Calculated properties

VCrW (Fmm2) by LAK (remark: doubtful: it includes the strain energy of another functional's geometry) => E_mix (ref. V2W and Cr2W, both I4/mmm) -73.53 meV atom⁻¹
AlPO4 (Cmmm) by HSE06 => calculated min. direct gap 5.294 eV
VS2 (R-3m), +0.8% biaxial strain in the (0001) plane by LDA (VWN) => DOS within ~0.2 eV of E_F 0.769 states/eV per atom, mean Fermi velocity ⟨v_F⟩ 2.885 10⁵ m/s, maximum local spin moment 0.000 Bohr magnetons
LiHg2AlSe4 (I-4), +2% biaxial strain in the (110) plane by PET-MAD-S 1.6+D3(BJ) (machine-learned potential) => energy difference ΔE with respect to the unstrained lattice 5.281 meV atom⁻¹, half-trace of the in-plane stress tensor (compression negative) 1.598 GPa
YRh2Zn3 (P6/mmm) by HSE06 => ΔE_f -0.7 eV/atom
ScHfP2 (R-3m) by HSE06 => DOS within ~0.2 eV of E_F 0.299 states/eV per atom, mean Fermi velocity ⟨v_F⟩ 7.929 10⁵ m/s
Pd7Cd (Fm-3m), +2.4% uniaxial strain along [110] by r²SCAN+D3(BJ) => V/N 15 Å3/atom
La4N2S3 (C2/c) by GGA-PBEsol => ΔE_f -2.0 eV/atom
AlNb4 (C2/m) by GGA-PBEsol => V/N 17 Å3/atom
Cd2Zn2SeTe3 (P3m1) by Stillinger-Weber (force field) (remark: without LO-TO splitting) => highest optical phonon frequency at Γ 291 1/cm
Ge6S5Te (C2/m) by r²SCAN => average of the 6 shortest interatomic distances from the Ge site 2.784 angstrom
ThTeF2 (Pmmn) by GGA-PBEsol => bulk elastic modulus 100 GPa
MgLaRhSi2 (I-4m2) by GGA-PBEsol => intrinsic resistivity at 300 K 25 micro-ohm cm
8H-SiC by DD-r²SCANH => calculated min. direct gap 4.177 eV [expt.: SiC (cubic, F-43m): smallest direct gap 6.0 eV (300 K)]
Pt2CuGa (Fmmm) by rev-vdW-DF2 => DOS within ~0.4 eV of E_F 0.255 states/eV per atom
TiTa3Zr2N6 (R32) by BEEF-vdW => DOS within ~0.4 eV of E_F 0.407 states/eV per atom
GaAlNP (P3m1), +4.5% uniaxial strain along [0001], other dimensions held by SCAN+rVV10 => energy difference ΔE with respect to the unstrained lattice 27.17 meV atom⁻¹, σ_uniaxial (tensile > 0) 11.56 GPa
BaCaOSe (P63mc), on the lattice of BaCaOS by GGA-PBEsol (remark: without LO-TO splitting) => highest optical phonon frequency at Γ 563 1/cm
ThCr2Si2-type BaRh2As2 (I4/mmm) by r²SCAN => V/N 21 Å3/atom
CaGeF6 (R-3) by r²SCAN => electron effective mass m* 0.68 m₀
Y4Au3Li (P4/mmm), +2.4% biaxial strain in the (001) plane by HSE06 (remark: without LO-TO splitting) => highest optical phonon frequency at Γ 323 1/cm
CdCN2 (R-3m) by HSE06+BSE => refractive index n at 589 nm with electron-hole interaction 2.126
In4AsPSb2 (I-4) by PBE0+SOC => E_mix (ref. In2AsSb and In2PSb, both I-42d) 0.858 meV atom⁻¹
Sc6YBiO12 (R-3) by HSEsol => C13 131.8 GPa, C33 250.1 GPa, C44 75.25 GPa, Voigt-Reuss-Hill Poisson ratio ν_VRH 0.315, polycrystalline longitudinal sound velocity 7.260 km/s, transverse sound velocity v_t of the polycrystalline aggregate 3.776 km/s
RbLi2BiBr3Cl3 (P1) by GW (G0W0@r²SCAN) => calculated band gap E_g 5.7 eV
Na2Be2AsP (Imma) by r²SCAN+D3(BJ)-ATM => V/N 16 Å3/atom
BaBiO2I (I4mm) by GGA-PBEsol => ΔE_f -1.9 eV/atom
NiCu3 (Pm-3m) by SevenNet-0 (machine-learned potential) => V/N 12 Å3/atom
zinc-blende Si0.5Ge0.5, +1% biaxial strain in the (111) plane by Tersoff (force field) => energy difference ΔE with respect to the unstrained lattice 2.625 meV atom⁻¹, half-trace of the in-plane stress tensor (compression negative) 1.948 GPa
Sr2Ag2Al (Immm) by GGA-PBEsol => mass density 5.297 g cm⁻³, average nearest-neighbor distance 2.954 angstrom, unit cell dimension a 4.568 angstrom, b lattice parameter 5.929 angstrom, lattice constant c 9.675 angstrom, average of the 10 shortest interatomic distances from the Ag site 3.124 angstrom
TlMgRhI6 (P312) by revPBE0 => C33 12.49 GPa, C44 4.16 GPa, Voigt-Reuss-Hill Poisson ratio ν_VRH 0.291, polycrystalline longitudinal sound velocity 2.040 km/s, transverse sound velocity v_t of the polycrystalline aggregate 1.108 km/s, Debye temperature from elastic wave velocities 106.4 K
Cd3Sn2SeTe4 (I4mm), on the lattice of Pb3Sn2SeTe4 by GGA-PBEsol (remark: doubtful: a control may not isolate what it is meant to, or may not be quite as described; without LO-TO splitting) => highest optical phonon frequency at Γ 159 1/cm